First-principles data

| crystal | space group | theory | result | lab value |
|---|---|---|---|---|
| FeTi2O5 | Cmcm | r2SCAN+U | max. phonon frequency 843 cm⁻¹; maximum ωLO(Γ) 838 cm⁻¹; ⟨ωph⟩ 373 cm⁻¹; Debye temperature from the mean phonon frequency 715 K; maximum phonon gap width Δω_max 0 cm⁻¹; zero-point energy correction 69.3 meV atom⁻¹ | - |
| Cs2Pb(NO3)2Cl2 | I41/amd | r2SCAN | max. phonon frequency 1500 cm⁻¹; ⟨ωph⟩ 382 cm⁻¹; Debye temperature from the mean phonon frequency 732 K; maximum phonon gap width Δω_max 482 cm⁻¹; zero-point energy correction 71.0 meV atom⁻¹; cV(298 K) 0.362 J g⁻¹ K⁻¹ | - |
| La6Ni6P17 | I-43m | r2SCAN | max. phonon frequency 434 cm⁻¹; ⟨ωph⟩ 239 cm⁻¹; Debye temperature from the mean phonon frequency 458 K; maximum phonon gap width Δω_max 19 cm⁻¹; zero-point energy correction 44.4 meV atom⁻¹; cV(298 K) 0.371 J g⁻¹ K⁻¹ | Debye temperature 380 K (polycrystal, calorimetric, adiabatic calorimetry) |
| ZnNiF5 | C2/c | r2SCAN+U | max. phonon frequency 673 cm⁻¹; maximum ωLO(Γ) 672 cm⁻¹; ⟨ωph⟩ 287 cm⁻¹; Debye temperature from the mean phonon frequency 550 K; maximum phonon gap width Δω_max 16 cm⁻¹; zero-point energy correction 53.3 meV atom⁻¹ | - |